1. Nd2RuC4 (Ibam): r2SCAN median-to-maximum ratio of the plasma frequencies along the three principal axes 0.51, flat-surface absorptance averaged over the solar spectrum 57 %, visible light transmittance of a film 10 nm thick 33 %, −ε_1/ε_2 at 633 nm 0.00, optical reflectance for 633 nm light 42 %, polarization-dependent reflectance difference (633 nm) 5 points
2. Fe1 Ga2 Mn1 (I4/mmm): r²SCAN+rVV10 median-to-maximum ratio of the plasma frequencies along the three principal axes 0.96, flat-surface absorptance averaged over the solar spectrum 46 %, visible light transmittance of a film 10 nm thick 23 %, −ε_1/ε_2 at 633 nm 0.00, optical reflectance for 633 nm light 48 %, polarization-dependent reflectance difference (633 nm) 4 points
3. Fe7 Ni5 (P4/mmm): r2SCAN median-to-maximum ratio of the plasma frequencies along the three principal axes 1, flat-surface absorptance averaged over the solar spectrum 35 %, visible light transmittance of a film 10 nm thick 18 %, −ε_1/ε_2 at 633 nm 0.14, optical reflectance for 633 nm light 61 %, polarization-dependent reflectance difference (633 nm) 7 points
4. Al2 Ca6 O1 (C2/m): r2SCAN median-to-maximum ratio of the plasma frequencies along the three principal axes 0.42, flat-surface absorptance averaged over the solar spectrum 50 %, visible light transmittance of a film 10 nm thick 32 %, −ε_1/ε_2 at 633 nm 0.19, optical reflectance for 633 nm light 57 %, polarization-dependent reflectance difference (633 nm) 4 points
5. Ba1 In4 Ir1 (Pmma): r2SCAN median-to-maximum ratio of the plasma frequencies along the three principal axes 0.78, flat-surface absorptance averaged over the solar spectrum 43 %, visible light transmittance of a film 10 nm thick 19 %, −ε_1/ε_2 at 633 nm 0.12, optical reflectance for 633 nm light 61 %, polarization-dependent reflectance difference (633 nm) 13 points
6. Ti4MoN4 (I4/m): r2SCAN median-to-maximum ratio of the plasma frequencies along the three principal axes 1, flat-surface absorptance averaged over the solar spectrum 38 %, visible light transmittance of a film 10 nm thick 19 %, −ε_1/ε_2 at 633 nm 0.01, optical reflectance for 633 nm light 62 %, polarization-dependent reflectance difference (633 nm) 6 points
7. B4 Ta1 Tm1 (P6/mmm): r2SCAN median-to-maximum ratio of the plasma frequencies along the three principal axes 1, flat-surface absorptance averaged over the solar spectrum 45 %, visible light transmittance of a film 200 nm thick 0.00 %, −ε_1/ε_2 at 555 nm 0.00, optical reflectance for 555 nm light 52 %, polarization-dependent reflectance difference (555 nm) 2 points
8. Al5 Mn3 (P4/mmm): r2SCAN median-to-maximum ratio of the plasma frequencies along the three principal axes 1, flat-surface absorptance averaged over the solar spectrum 36 %, visible light transmittance of a film 200 nm thick 0.00 %, −ε_1/ε_2 at 555 nm 0.15, optical reflectance for 555 nm light 60 %, polarization-dependent reflectance difference (555 nm) 5 points
9. Cu2 Ge2 Y1 (I4/mmm): r2SCAN median-to-maximum ratio of the plasma frequencies along the three principal axes 1, flat-surface absorptance averaged over the solar spectrum 44 %, visible light transmittance of a film 10 nm thick 30 %, −ε_1/ε_2 at 633 nm 0.07, optical reflectance for 633 nm light 50 %, polarization-dependent reflectance difference (633 nm) 14 points
10. C3 Hf1 Ta2 (Immm): r2SCAN median-to-maximum ratio of the plasma frequencies along the three principal axes 0.95, flat-surface absorptance averaged over the solar spectrum 39 %, visible light transmittance of a film 10 nm thick 57 %, −ε_1/ε_2 at 633 nm 0.73, optical reflectance for 633 nm light 55 %, polarization-dependent reflectance difference (633 nm) 9 points
11. Sc5SiSe4 (I4/m): r2SCAN median-to-maximum ratio of the plasma frequencies along the three principal axes 0.78, flat-surface absorptance averaged over the solar spectrum 56 %, visible light transmittance of a film 10 nm thick 48 %, −ε_1/ε_2 at 633 nm 0.00, optical reflectance for 633 nm light 26 %, polarization-dependent reflectance difference (633 nm) 8 points
12. As1 Hf9 Re4 (P6_3/mmc): r2SCAN median-to-maximum ratio of the plasma frequencies along the three principal axes 1, flat-surface absorptance averaged over the solar spectrum 47 %, visible light transmittance of a film 200 nm thick 0.00 %, −ε_1/ε_2 at 555 nm 0.00, optical reflectance for 555 nm light 51 %, polarization-dependent reflectance difference (555 nm) 2 points
13. In1 Rh2 Si1 (Pmmn): r2SCAN median-to-maximum ratio of the plasma frequencies along the three principal axes 0.92, flat-surface absorptance averaged over the solar spectrum 43 %, visible light transmittance of a film 10 nm thick 33 %, −ε_1/ε_2 at 633 nm 0.07, optical reflectance for 633 nm light 51 %, polarization-dependent reflectance difference (633 nm) 21 points
14. Al1 Ni8 Si2 (R-3c): r2SCAN median-to-maximum ratio of the plasma frequencies along the three principal axes 1, flat-surface absorptance averaged over the solar spectrum 38 %, visible light transmittance of a film 200 nm thick 0.00 %, −ε_1/ε_2 at 555 nm 0.42, optical reflectance for 555 nm light 57 %, polarization-dependent reflectance difference (555 nm) 1 points
15. In1 Mg1 Sr3 (Cmcm): r²SCAN+rVV10 median-to-maximum ratio of the plasma frequencies along the three principal axes 0.93, flat-surface absorptance averaged over the solar spectrum 37 %, visible light transmittance of a film 10 nm thick 44 %, −ε_1/ε_2 at 633 nm 0.81, optical reflectance for 633 nm light 60 %, polarization-dependent reflectance difference (633 nm) 5 points
16. N3 Sc2 Ti2 (C2/m): r2SCAN median-to-maximum ratio of the plasma frequencies along the three principal axes 0.86, flat-surface absorptance averaged over the solar spectrum 50 %, visible light transmittance of a film 10 nm thick 31 %, −ε_1/ε_2 at 633 nm 0.00, optical reflectance for 633 nm light 44 %, polarization-dependent reflectance difference (633 nm) 6 points
17. Co2 Cu1 Ge2 (Pmma): r2SCAN median-to-maximum ratio of the plasma frequencies along the three principal axes 0.64, flat-surface absorptance averaged over the solar spectrum 47 %, visible light transmittance of a film 10 nm thick 34 %, −ε_1/ε_2 at 633 nm 0.00, optical reflectance for 633 nm light 45 %, polarization-dependent reflectance difference (633 nm) 5 points
18. Zr4TaN4 (I4/m): r²SCAN+rVV10 median-to-maximum ratio of the plasma frequencies along the three principal axes 1, flat-surface absorptance averaged over the solar spectrum 38 %, visible light transmittance of a film 10 nm thick 22 %, −ε_1/ε_2 at 633 nm 0.32, optical reflectance for 633 nm light 66 %, polarization-dependent reflectance difference (633 nm) 21 points
19. Cu4 Ho1 Ni1 (Cmmm): r2SCAN median-to-maximum ratio of the plasma frequencies along the three principal axes 0.64, flat-surface absorptance averaged over the solar spectrum 30 %, visible light transmittance of a film 200 nm thick 0.00 %, −ε_1/ε_2 at 555 nm 0.85, optical reflectance for 555 nm light 68 %, polarization-dependent reflectance difference (555 nm) 8 points
20. Co3 Ge5 Tb2 (Ibam): r2SCAN median-to-maximum ratio of the plasma frequencies along the three principal axes 0.96, flat-surface absorptance averaged over the solar spectrum 50 %, visible light transmittance of a film 10 nm thick 27 %, −ε_1/ε_2 at 633 nm 0.00, optical reflectance for 633 nm light 44 %, polarization-dependent reflectance difference (633 nm) 1 points
21. Ag3 In1 Zn1 (P-1): r2SCAN median-to-maximum ratio of the plasma frequencies along the three principal axes 0.96, flat-surface absorptance averaged over the solar spectrum 22 %, visible light transmittance of a film 10 nm thick 21 %, −ε_1/ε_2 at 633 nm 0.99, optical reflectance for 633 nm light 74 %, polarization-dependent reflectance difference (633 nm) 6 points
22. Ba2Tl3Sn (Cm): r2SCAN median-to-maximum ratio of the plasma frequencies along the three principal axes 0.88, flat-surface absorptance averaged over the solar spectrum 44 %, visible light transmittance of a film 200 nm thick 0.00 %, −ε_1/ε_2 at 555 nm 0.09, optical reflectance for 555 nm light 57 %, polarization-dependent reflectance difference (555 nm) 7 points
23. C3 Nb2 Sc1 (P-3m1): r2SCAN median-to-maximum ratio of the plasma frequencies along the three principal axes 0.89, flat-surface absorptance averaged over the solar spectrum 52 %, visible light transmittance of a film 10 nm thick 36 %, −ε_1/ε_2 at 633 nm 0.00, optical reflectance for 633 nm light 38 %, polarization-dependent reflectance difference (633 nm) 7 points
24. Co13 Ga3 (Amm2): r2SCAN median-to-maximum ratio of the plasma frequencies along the three principal axes 1, flat-surface absorptance averaged over the solar spectrum 33 %, visible light transmittance of a film 200 nm thick 0.00 %, −ε_1/ε_2 at 555 nm 0.44, optical reflectance for 555 nm light 62 %, polarization-dependent reflectance difference (555 nm) 1 points